{"compound": "Mn₄FeCo₁₀Ge₅", "space_group": "R-3m, no. 166", "method": "DFT (r2SCAN)", "closest Co–Ge contact distance [Å]": 2.43, "closest Fe–Co contact distance [Å]": 2.43, "closest Mn–Co contact distance [Å]": 2.46}
{"compound": "Sc₅Sn₂Bi", "space_group": "I4/mcm, no. 140", "method": "DFT (r2SCAN)", "density of electronic states at εF [per eV per atom]": 0.79}
{"compound": "LaNiCuAs₂", "space_group": "I-4m2, no. 119", "method": "DFT (r2SCAN)", "ratio of absorption cross-section to particle volume for a small sphere suspended in water at wavelengths of 400 to 700 nm [μm²/μm³]": 19, "ratio of absorption cross-section to particle volume for a small sphere suspended in water at wavelengths of 700 to 1350 nm [μm²/μm³]": 7.4}
{"compound": "YZr₄Rh₅", "space_group": "P4/mmm, no. 123", "method": "DFT (r2SCAN)", "CIE L*": 71, "a* value": 4, "CIELAB yellow-blue coordinate b*": 8, "metric chroma C*ab": 9}
{"compound": "LiCoBO₃", "space_group": "P-1, no. 2", "method": "r2SCAN+U shifted to the HSE06 gap", "principal index of refraction at λ = 589 nm with vibration direction 12° from c": 1.70, "refractive index at 589 nm for light polarized at 26° to b": 1.76, "refractive index at 589 nm in a direction 22° from the a axis": 1.77}
{"compound": "TlYSe₂", "space_group": "P6₃/mmc, no. 194", "method": "r2SCAN+rVV10", "average Bader volume per Tl atom [Å3]": 30.7, "average Bader volume per Y atom [Å3]": 15.2, "average Bader volume per Se atom [Å3]": 34.1}
{"compound": "ErTmH₂I₄", "space_group": "P-6m2, no. 187", "method": "r2SCAN+rVV10", "energy separation between the two highest valence bands [eV]": 0.25}
{"compound": "RhGaSn₃", "space_group": "C2/m, no. 12", "method": "DFT (r2SCAN)", "electronic density of states N(EF) with SO coupling [per eV per atom]": 0.34}
{"compound": "Bi5CuS8", "space_group": "C2", "method": "DFT (r2SCAN)", "m*_DOS (electrons) [mₑ]": 0.48, "NC (300 K) [per cm³]": 8.3e+18, "gap to the next-higher conduction band [eV]": 0.63, "hole effective mass [mₑ]": 0.73, "effective hole mass for density of states calculations [mₑ]": 1.4, "Nv at 300 K [per cm³]": 4.1e+19}
{"compound": "GdTeBr", "space_group": "Pmmn, no. 59", "method": "r2SCAN+rVV10", "magnitude of the Gd spin magnetic moment with spin-orbit coupling [μB]": 6.96}
{"compound": "Sc₄C₂ON", "space_group": "I-4m2, no. 119", "method": "DFT (r2SCAN)", "interband ε2 at 3 eV": 5.4, "interband ε2 at 5 eV": 6.5}
{"compound": "Hf₃NiPt₂Al₃", "space_group": "P-62m, no. 189", "method": "DFT (r2SCAN)", "remark": "metallic, and in good metals electrons carry most of the heat", "K/μ": 1.96, "compressional wave velocity [km s⁻¹]": 4.93, "transverse acoustic velocity [km s⁻¹]": 2.72, "mean sound speed [km s⁻¹]": 3.03, "θ_Debye [K]": 352, "minimal lattice thermal conductivity (k_min) [W/(m·K)]": 0.88}